DFT results

With HSE06, we obtain for ZrPtNi3Pd (R3m) a computed E_g of 0.00 eV.
With HSE06, we obtain for purple gold (Al2Au) (+2% [110] uniaxial strain) a computed E_g of 0.00 eV. Experiment gives unstrained Al2Au (Fm-3m) a band gap of 0 eV (a metal, no gap).